## Ti₃W₂VN₆ in Amm2, No. 38, P = 6 GPa
LDA results
calculated E_gap: 0.00 eV

## LuTaO₄ in P2/c, No. 13
HSE06@PBE results
calculated E_gap: 6.30 eV